Simulation summary

Calculations on tetragonal Mn-Re-Ir compound MnReIr₈ in P4/m with DFT (LDA) yield a total magnetic moment per atom of 0.23 μ_B/atom. With r2SCAN+rVV10+SOC, we obtain for a neutral Te vacancy (next to 2 Cd and 2 Zn) in Cd5ZnSe4Te2 in Cm (36-atom cell, from the pure elements) (remark: doubtful: it includes the strain energy of another functional's geometry) a formation enthalpy of 2.90 eV.